| compound | case | functional | remark | average segregation energy per antisite atom relative to a substitutional site in bulk CuAl2 (negative if bound) [eV] |
|---|---|---|---|---|
| Cu substituting for Al at the asymmetric 31° grain boundary (-5 -3 4)/(-3 2 1) in θ-CuAl2 | minimum-energy configuration among those tested, 7.25 antisite atoms/nm² | r2SCAN | not checked against measurements; may depend on the cell's size | -0.67 |